We ran hybrid DFT (HSE06) on CaCo$_{2}$Pb$_{2}$Sc [No. 164] and found that its density of states N(E) averaged over approximately E$_{F}$ ± 0.2 eV is 0.525 states/eV per atom, its modulus of rigidity (Hill average) is 38.58 GPa, its E$_{Hill}$ is 97.47 GPa, its c$_{11}$ is 157.4 GPa, its c$_{12}$ is 52.16 GPa and its c$_{13}$ is 34.70 GPa. When AlN$_{5}$Sb$_{4}$ [No. 119] is calculated with hybrid DFT (HSE06), the density of states N(E) averaged over approximately E$_{F}$ ± 0.2 eV is 0.307 states/eV per atom. We ran r2SCAN+SOC on TaMoAu2 [Cmmm] and found that its density of states N(E) averaged over approximately E$_{F}$ ± 0.2 eV is 0.845 states/eV per atom and its mean carrier speed at the Fermi energy is 4.210 10⁵ m/s. We ran rSCAN on Hf$_{3}$NTi [No. 221] and found that its density of states N(E) averaged over approximately E$_{F}$ ± 0.2 eV is 0.934 states/eV per atom. When LuCoPO [P4/nmm] (+1.5% biaxial strain in the (001) plane) is calculated with r2SCAN+rVV10, the density of states N(E) averaged over approximately E$_{F}$ ± 0.2 eV is 0.211 states/eV per atom, the spin polarization near the Fermi level is 30.85 %, the highest spin magnetic moment among all atomic sites is 0.580 Bohr magnetons, the elastic strain energy is 4.978 meV atom⁻¹ and the average of the two in-plane principal stresses (tension taken as positive) is 3.862 GPa. We ran TM on AsCdNZr [No. 166] (at the lattice parameters of ThCdNAs) and found that its density of states N(E) averaged over approximately E$_{F}$ ± 0.2 eV is 0.139 states/eV per atom. We ran DFT-LDA on AgCu2Sn [Ama2] and found that its density of states N(E) averaged over approximately E$_{F}$ ± 0.2 eV is 0.265 states/eV per atom. We ran SCAN+rVV10 on CSi$_{5}$ [No. 156] (under 6 GPa pressure) and found that its density of states N(E) averaged over approximately E$_{F}$ ± 0.2 eV is 0.101 states/eV per atom. When Pd$_{2}$Ti [No. 139] is calculated with r2SCAN+D3(BJ)-ATM, the density of states N(E) averaged over approximately E$_{F}$ ± 0.2 eV is 0.646 states/eV per atom and the mean carrier speed at the Fermi energy is 3.296 10⁵ m/s. We ran vdW-DF3-opt2 on ZrCo2P2 [P-3m1] and found that its density of states N(E) averaged over approximately E$_{F}$ ± 0.2 eV is 0.843 states/eV per atom. We ran DFT (r2SCAN) on Al$_{2}$CaGe$_{2}$ [No. 164] and found that its density of states N(E) averaged over approximately E$_{F}$ ± 0.2 eV is 0.062 states/eV per atom. Experiment gives unstrained GaGeMn (Cu2Sb type, P4/nmm) an ordered moment of 1.66 μB (for Mn, M(I) site). When GaGeMn [No. 129] (ε = -2.4% along [100], all other strain components zero) is calculated with hybrid DFT (HSE06), the density of states N(E) averaged over approximately E$_{F}$ ± 0.2 eV is 0.219 states/eV per atom, the spin polarization near the Fermi level is -0.07 % and the highest spin magnetic moment among all atomic sites is 3.973 Bohr magnetons. When CuMoZn [No. 99] (at the lattice parameters of MoIrZn) is calculated with MS1, the density of states N(E) averaged over approximately E$_{F}$ ± 0.2 eV is 0.429 states/eV per atom. We ran LDA (VWN) on Zr3AuZn2 [P4/mmm] and found that its density of states N(E) averaged over approximately E$_{F}$ ± 0.2 eV is 0.732 states/eV per atom. We ran r2SCAN+SOC on Al$_{2}$MgPdPt$_{2}$Zr$_{3}$ [No. 38] and found that its density of states N(E) averaged over approximately E$_{F}$ ± 0.2 eV is 0.458 states/eV per atom. We ran hybrid DFT (HSE06) on InSbSn [No. 186] (under uniaxial strain of +1.2% in the [0001] direction) and found that its density of states N(E) averaged over approximately E$_{F}$ ± 0.2 eV is 0.350 states/eV per atom, its elastic strain energy is 0.599 meV atom⁻¹ and its σ$_{uniaxial}$ (tensile > 0) is 0.582 GPa.